Computed values

| Compound | Symmetry | Theory | Result |
|---|---|---|---|
| LaRhS | P-6m2 | r2SCAN meta-GGA | nearest neighbours (Rh–S) 2.44 Å; nearest neighbours (La–Rh) 3.11 Å |
| KLi2AgI4 | I-42m | r2SCAN+rVV10 | mean Bader basin volume (K) 22.4 Å³; mean Bader basin volume (Li) 4.7 Å³; mean Bader basin volume (Ag) 23.3 Å³; mean Bader basin volume (I) 53.8 Å³ |
| DyBi2O4I | P4/mmm | r2SCAN meta-GGA | nearest neighbours (Bi–O) 2.24 Å; nearest neighbours (Dy–O) 2.39 Å; nearest neighbours (Bi–I) 3.65 Å |
| Ru3V5 | Cmmm | r2SCAN meta-GGA | electrons per atom (filled shells, V 3d) 3.9; band centre from the Fermi level (filled shells, V 3d) -2.40 eV; electrons per atom (filled shells, Ru 4d) 7.3; band centre from the Fermi level (filled shells, Ru 4d) -3.63 eV |